Calculated properties

## wurtzite Zn₀.₆₇Mg₀.₃₃O:Hf with 2.08% cation-site substitution and 2.08% of cation sites vacant for charge compensation, no applied stress, one SQS realization with cell contents Zn₃₀Mg₁₆HfO₄₈
LDA results
remark: the same calculation in r2SCAN+rVV10 missed its lab check
optical permittivity perpendicular to c: 3.97
optical permittivity along c: 4.07

## w-GaN:La with La at 16.7% of cation sites, (0001) film, equibiaxial strain -3%, one SQS realization, cell contents Ga₄₀La₈N₄₈
PBEsol results
remark: the same calculation in r2SCAN+rVV10 missed its lab check
optical permittivity perpendicular to c: 6.67
optical permittivity along c: 7.02

## w-GaN:La with La at 8.33% of cation sites, (0001) film, equibiaxial strain +3%, one SQS realization, cell contents Ga₄₄La₄N₄₈
r2SCAN+rVV10 results
remark: this method missed its lab check
optical permittivity perpendicular to c: 6.09
optical permittivity along c: 6.00

## wurtzite AlN with Sr on 25% of the cation sites and Hf on 25% of the cation sites, stress-free, one quasi-random Al24Sr12Hf12N48 cell
r2SCAN results
remark: the same calculation in r2SCAN+rVV10 missed its lab check
optical permittivity perpendicular to c: 5.38
optical permittivity along c: 5.48

## w-GaN:Lu with Lu at 16.7% of cation sites, (0001) film, equibiaxial strain -1%, one SQS realization, cell contents Ga₄₀Lu₈N₄₈
PBEsol results
remark: the same calculation in r2SCAN+rVV10 missed its lab check
optical permittivity perpendicular to c: 6.08
optical permittivity along c: 6.29

## w-GaN:Er with Er at 41.7% of cation sites, no applied stress, one SQS realization with cell contents Ga₂₈Er₂₀N₄₈
PBEsol results
remark: the same calculation in r2SCAN+rVV10 missed its lab check
optical permittivity perpendicular to c: 6.58
optical permittivity along c: 6.71

## wurtzite GaN:Si with 12.5% cation-site substitution and 4.17% of cation sites vacant for charge compensation, no applied stress, one SQS realization with cell contents Ga₄₀Si₆N₄₈
HSE06 results
remark: the same calculation in r2SCAN+rVV10 missed its lab check
optical permittivity perpendicular to c: 4.91
optical permittivity along c: 5.04

## wurtzite AlN with Mg on 25% of the cation sites and Ti on 25% of the cation sites, stress-free, one quasi-random Al24Mg12Ti12N48 cell
r2SCAN results
remark: the same calculation in r2SCAN+rVV10 missed its lab check
optical permittivity perpendicular to c: 5.22
optical permittivity along c: 5.51

## w-AlN:B with B at 4.17% of cation sites, (0001) film, equibiaxial strain +2%, one SQS realization, cell contents Al₄₆B₂N₄₈
PBEsol results
remark: the same calculation in r2SCAN+rVV10 missed its lab check
optical permittivity perpendicular to c: 4.65
optical permittivity along c: 4.83

## wurtzite ZnO with Cd on 25% of the cation sites, (0001) film at -1% biaxial strain, one quasi-random Zn36Cd12O48 cell
r2SCAN+rVV10 results
remark: this method missed its lab check
optical permittivity perpendicular to c: 5.05
optical permittivity along c: 5.12

## wurtzite AlN with Gd on 16.7% of the cation sites, (0001) film at -1% biaxial strain, one quasi-random Al40Gd8N48 cell
PBEsol results
remark: the same calculation in r2SCAN+rVV10 missed its lab check
optical permittivity perpendicular to c: 5.28
optical permittivity along c: 5.44

## wurtzite AlN with B on 16.7% of the cation sites, (0001) film at +1% biaxial strain, one quasi-random Al40B8N48 cell
r2SCAN results
remark: the same calculation in r2SCAN+rVV10 missed its lab check
optical permittivity perpendicular to c: 4.35
optical permittivity along c: 4.49

## wurtzite-phase GaN in which arsenic occupies 8.33% of the anion positions, unstrained Ga₄₈N₄₄As₄ supercell
LDA results
remark: the same calculation in r2SCAN+rVV10 missed its lab check
optical permittivity perpendicular to c: 6.39
optical permittivity along c: 6.79

## Mg-W co-doped wurtzite GaN with 6.25% Mg and 2.08% W on the cation sites, no applied stress, one SQS realization with cell contents Ga₄₄Mg₃WN₄₈
LDA results
remark: the same calculation in r2SCAN+rVV10 missed its lab check
optical permittivity perpendicular to c: 5.80
optical permittivity along c: 6.05

## wurtzite Al0.75Sc0.25N with Ti on 18.8% of the cation sites and compensating vacancies on 6.25% of the cation sites, stress-free, one quasi-random Al24Sc12Ti9N48 cell
r2SCAN+rVV10 results
remark: this method missed its lab check
optical permittivity perpendicular to c: 5.73
optical permittivity along c: 6.14

## Ca-Ti co-doped wurtzite AlN with 4.17% Ca and 4.17% Ti on the cation sites, no applied stress, one SQS realization with cell contents Al₄₄Ca₂Ti₂N₄₈
r2SCAN+rVV10 results
remark: this method missed its lab check
optical permittivity perpendicular to c: 4.43
optical permittivity along c: 4.65